Calculated properties

non-crystalline Ga2O3, Ga atom (bonded to 4 O at 1.85 to 1.88 Å) (the higher in coupling of 2 such), defect-free, quenched sample 4
functional: r2SCAN
remark: such values missed their lab check; a learned potential made the glass
quadrupole coupling C_Q of ⁷¹Ga: 35.1 MHz
field-gradient asymmetry η: 0.19

a 6-atom Ir cluster on β-Si3N4(10-10) with 4.5 NH2 and 4.5 NH per nm², lowest form found, unreacted with the surface
functional: HSE06+D3(BJ)//r2SCAN+rVV10
remark: the same calculation in r2SCAN+rVV10 missed its lab check; may include a change of the surface itself; an atom lies within the surface
binding energy per atom against free atoms (positive if bound): 4.41 eV

polar orthorhombic (Pca21) Hf0.5Zr0.5O2, (001) film at +3% biaxial strain, one quasi-random Hf16Zr16O64 cell, uniform polarization reversal with oxygen crossing the cation planes, through Pbcm
functional: HSE06 on r2SCAN+rVV10 geometries
computed band gap (at the transition state): 5.01 eV

a-InGaZnO (In:Ga:Zn = 4:1:1), O atom (bonded to 2 In, 1 Ga and 1 Zn at 2.05 to 2.17 Å), defect-free, quenched sample 1
functional: r2SCAN
remark: such values missed their lab check; a learned potential made the glass
quadrupole coupling C_Q of ¹⁷O: -2.14 MHz
field-gradient asymmetry η: 0.68